Calculated properties

transition-state theory on HSE06-D3(BJ)//r2SCAN+rVV10 run on amorphous Si₃N₄ film surface with NH₂ and NH site densities of 4.3 and 4.3 nm⁻², respectively, reaction N-H* + Ru(EtCp)2 → N-Ru(EtCp)* + EtCpH (Ru(EtCp)2 = bis(ethylcyclopentadienyl)ruthenium) at a full inhibitor layer of butanoic acid (bound by nPrCOOH + NH2* → C4H7O2* + NH3; 4.3 per nm²), supercell area 1.16 nm², p_gas = 10 Pa (remark: not checked against measurements; from a constrained structure, not a true saddle; its edge-sharing tetrahedra may be unusually reactive; one patch of a glass that a learned potential made; the final products' energy is unknown; the slab has a lower form; with estimated vibrations) finished: log10 of the net rate per site in s⁻¹, ignoring competing reactions (150 °C) = -69.2, log10 of the net rate per site in s⁻¹, ignoring competing reactions (250 °C) = -56.2, log10 of the net rate per site in s⁻¹, ignoring competing reactions (350 °C) = -47.4
r2SCAN+rVV10 run on a free-standing (001) film of 6 cation layers cut from polar orthorhombic (Pca21) ZrO2, polar axis c, with 2 NH3 taken up on each face per 27 Å² cell, faces named by its polarization as cut (remark: not checked against measurements; the film left that phase as it relaxed, and what it became depends on the search) finished: effective coordination number in cation layer 1 (counted from the polarization's positive face) = 6.5, effective coordination number in cation layer 2 (counted from the polarization's positive face) = 6.8, effective coordination number in cation layer 3 (counted from the polarization's positive face) = 6.8, effective coordination number in cation layer 4 (counted from the polarization's positive face) = 6.8, effective coordination number in cation layer 5 (counted from the polarization's positive face) = 6.7, effective coordination number in cation layer 6 (counted from the polarization's positive face) = 6.6
HSE06-D3(BJ)//r2SCAN+rVV10 run on chlorinated monoclinic HfO2(-111), with 9.2 Cl per nm², reaction Hf* + Cl* + HI(g) → HfI* + HCl(g) at a top Hf atom (originally bonded to 4 O and 3 Cl), 1.31 nm² cell (remark: not checked against measurements; includes the strain of a crowded layer; may include a rearrangement of the surface) finished: reaction energy of the ligand's uptake = 0.12 eV
harmonic transition-state theory on rev-vdW-DF2 run on reaction Ru(Cp)* → Ru* + (Cp)* on Ru(0001) (remark: this method missed its lab check on barriers; DFT didn't follow the whole path) finished: log10 of the forward rate constant in s⁻¹ (200 °C) = 3.1, log10 of the forward rate constant in s⁻¹ (300 °C) = 4.6, log10 of the forward rate constant in s⁻¹ (400 °C) = 5.6, log10 of the backward rate constant in s⁻¹ (300 °C, per site at unit coverages) = 4.5